DFT results

Calculations on the (10-11) surface plane of V2Mo3 (space group R-3m) (d_slab = 10.8 Å) with r2SCAN yield a WF of 3.64 eV.

With PBEsol, we obtain for the (0001) surface plane of YbHg3 (space group P63/mmc) (d_slab = 9.9 Å) a WF of 3.98 eV.

With rev-vdW-DF2, we obtain for the (11-20) surface plane of YScAu2Ge2 (space group P3m1) (d_slab = 8.7 Å) (remark: doubtful) a WF of 4.21 eV.

Calculations on the (100) surface plane of Cu3In (space group I4/mmm) (d_slab = 3.8 Å) with r2SCAN yield a WF of 4.25 eV.